Simulation summary

At the HSE06 level, Ca2TiO4 [I4/mmm, no. 139] shows a calculated density of 3.682 g/cm3, a mean NN distance of 2.019 Å, a lattice parameter along the a axis of 3.816 Å, a unit-cell parameter c of 11.89 Å and an average distance from the Ti site to its 6 nearest neighbors of 1.925 Å.
At the PET-MAD-S 1.6 (machine-learned potential) level, TiCu4 [I4/m] shows a lowest ω_opt(Γ) (< 0 if imaginary) of 162.0 cm-1.
According to r²SCAN, Pb7SnS8 [P4/mmm] has an average volume per atom of 26.5 Å³ per atom.
At the PBEsol level, WCo2GeSi2 [P4mm, no. 99] shows a formation energy per atom of -0.18 eV per atom.
According to r²SCAN, zincblende AlP (+3% isotropic strain within the (111) plane) has a lowest ω_opt(Γ) (< 0 if imaginary) of 408.8 cm-1, an ε∞ (isotropic average) of 7.424, an average lattice thermal conductivity at 300 K of 89.36 W/mK, a phonon thermal conductivity perpendicular to the c-axis at 300 K of 86.76 W/mK, a phonon thermal conductivity along the c-axis at 300 K of 94.56 W/mK and an isotropic average of the lattice thermal conductivity tensor at 300 K in the absence of isotopic disorder of 89.36 W/mK. Experimentally, unstrained AlP (cubic, F-43m) has a thermal conductivity of 92 W/(m K). Experimentally, unstrained AlP (sphalerite, F-43m) has an electronic permittivity of 7.5 (derived from refractive index measurements) and a thermal conductivity of 92 W/(m K) (300 K).
According to PBEsol, RbMgCl3 [Pm-3m] (-1% biaxial strain in the (110) plane) (remark: without LO-TO splitting) has a maximum zone-center phonon frequency (no LO-TO splitting) of 300 cm-1.
According to AM05, Ce3GaN [Pm-3m] has an average volume per atom of 21.6 Å³ per atom.
According to PBEsol, LaCoIrGe2 [I-4m2] has an elastic constant C33 of 184.0 GPa, an elastic constant C44 of 90.09 GPa, a Drude plasma energy ħω_p averaged over directions of 3.815 eV, a basal-plane Drude plasma energy ħω_p of 2.874 eV, a bare c-axis plasma frequency ωp,c of 5.210 eV and a mean ρ0 × λ over crystal directions of 16.88 10⁻¹⁶ Ω m².